When a neutral nitrogen self-interstitial in α-gallium(III) nitride (supercell of 36 atoms) is calculated with r2SCAN meta-GGA, the calculated maximum bandgap in the neighbourhood of the Fermi energy is 0.396 eV and the calculated E_LUMO − E_HOMO is 0.396 eV. Measurements on undoped GaN (hexagonal, P63mc) find a band gap of 3.44 eV (298 K).
We ran DFT (PBE) on a neutral vacant platinum site in half-Heusler TiPtSn (supercell of 24 atoms) and found that its calculated maximum bandgap in the neighbourhood of the Fermi energy is 0.496 eV and its calculated E_LUMO − E_HOMO is 0.496 eV.
We ran DFT (PBEsol) on the neutral hydrogen interstitial in LuScSi2O7 [C2] (supercell of 33 atoms) and found that its calculated maximum bandgap in the neighbourhood of the Fermi energy is 4.820 eV and its calculated E_LUMO − E_HOMO is 0.000 eV.
When a neutral tin-on-germanium antisite (site 2 of 5) in Ge5SnN8 [Pm] (supercell of 28 atoms) is calculated with HSE06 hybrid DFT, the calculated maximum bandgap in the neighbourhood of the Fermi energy is 2.704 eV and the calculated E_LUMO − E_HOMO is 2.704 eV.
When Sn4Ge2SeTe5 [P3m1] is calculated with DFT (PBEsol), the calculated maximum bandgap in the neighbourhood of the Fermi energy is 0.330 eV and the calculated E_LUMO − E_HOMO is 0.330 eV.
When Mo2SSeTe2 [P3m1] is calculated with HSE06@PBE, the calculated maximum bandgap in the neighbourhood of the Fermi energy is 0.940 eV and the calculated E_LUMO − E_HOMO is 0.940 eV.
When In2Al2PAs3 [R3m] is calculated with DFT (PBEsol), the calculated maximum bandgap in the neighbourhood of the Fermi energy is 0.455 eV and the calculated E_LUMO − E_HOMO is 0.455 eV.
When Mg2HgZnO4 [Amm2] is calculated with HSE06 hybrid DFT, the calculated maximum bandgap in the neighbourhood of the Fermi energy is 2.022 eV and the calculated E_LUMO − E_HOMO is 2.022 eV.
We ran r²SCAN+rVV10 on a neutral H interstitial in NaFeF3 [Cmcm] (30-atom cell) (remark: doubtful: the cell isn't fully relaxed) and found that its calculated maximum bandgap in the neighbourhood of the Fermi energy is 0.958 eV and its calculated E_LUMO − E_HOMO is 0.000 eV.
We ran DFT (PBE) on TiSiC2 [P3m1] and found that its calculated maximum bandgap in the neighbourhood of the Fermi energy is 0.760 eV and its calculated E_LUMO − E_HOMO is 0.760 eV.
When In5P4As [I-4m2] is calculated with DFT (PBE), the calculated maximum bandgap in the neighbourhood of the Fermi energy is 0.208 eV and the calculated E_LUMO − E_HOMO is 0.208 eV.
We ran HSE06 hybrid DFT on selenium [P3121] and found that its calculated maximum bandgap in the neighbourhood of the Fermi energy is 1.147 eV and its calculated E_LUMO − E_HOMO is 1.147 eV. Experiment gives Se (P3121) a band gap of 1.8 eV (0 K).
When a neutral vacant silicon site (site 1 of 2) in GeSi2N4 [P21/m] (supercell of 28 atoms) is calculated with SCAN, the calculated maximum bandgap in the neighbourhood of the Fermi energy is 2.333 eV and the calculated E_LUMO − E_HOMO is 0.000 eV.
When Li6O2ClBr [P4/mmm] is calculated with PBE0, the calculated maximum bandgap in the neighbourhood of the Fermi energy is 6.861 eV and the calculated E_LUMO − E_HOMO is 6.861 eV.
We ran DFT (PBE) on a free-standing 2D crystal of BiSbSeTe2 and found that its calculated maximum bandgap in the neighbourhood of the Fermi energy is 0.727 eV and its calculated E_LUMO − E_HOMO is 0.727 eV.
When a neutral gallium-on-aluminum antisite in GaAl4As5 [I-4] (supercell of 30 atoms) is calculated with HSE06@PBE, the calculated maximum bandgap in the neighbourhood of the Fermi energy is 2.073 eV and the calculated E_LUMO − E_HOMO is 2.073 eV.